[PBEsol] MoReGaC (P-3m1, No. 164), lattice fixed to that of MoMnGaC: DOS within ~0.2 eV of EF = 0.704 states/eV per atom
[vdW-DF-cx] TaW2Ga (Ama2): DOS within ~0.2 eV of EF = 0.435 states/eV per atom